First-principles data

crystal & case & theory & remark & result \\
\hline
interstitial O in non-crystalline Ga-Zn oxide of metal ratio Ga:Zn = 1:2 & site that relaxes to a peroxide ion in charge state 0, with one O bonded to two Ga at 1.94 and 1.94 Å and the second O to two Zn at 2.05 and 2.06 Å, E$_F$ = E$_{CBM}$, μ referenced to ½O$_2$ & r2SCAN meta-GGA & a learned potential made the glass; not checked against measurements, and a related check on crystals missed; a single hole may be bound too weakly; one site in one model & formation energy in charge state -1 -0.74 eV \\
a single Ru adatom on Ta(110) with Sb in a quarter of its top layer & - & transition-state theory on PBEsol with r2SCAN+rVV10's prefactor & not checked against measurements; the adatom is metastable, as it's lower once it enters or rearranges the surface; probably depends on the cell's size; the added element's arrangement is assumed; the prefactor is assumed, and may be tenfold off & rate constant k$_{ex}$(25 °C) per path for exchange with a surface atom 18 s⁻¹; rate constant k$_{ex}$(100 °C) per path for exchange with a surface atom 3300 s⁻¹; rate constant k$_{ex}$(250 °C) per path for exchange with a surface atom 1.2e+06 s⁻¹; rate constant k$_{ex}$(400 °C) per path for exchange with a surface atom 3.1e+07 s⁻¹ \\